When PtNi [P-6m2, No. 187] is calculated with LAK, the net magnetization is 0.63 μ_B/atom. Experimentally, PtNi (disordered, Fm-3m) has a saturation moment per atom of 0.25 μB (disordered, vibrating sample magnetometer).
When Al3InSbAs3 [Cm, No. 8] is calculated with HSE06@PBE, the computed direct gap E_g,dir is 1.551 eV.
We ran SevenNet-l3i5 (machine-learned potential) on Tl2KAsO4 [I-42m, No. 121] and found that its volume per atom is 20.6 Å3/atom.
When InScGaAlO6 [R3] (+0.75% uniaxial strain along [0001]) is calculated with GGA-PBEsol (remark: doubtful), the harmonic mean of the directional hole effective masses is 3.760 m0.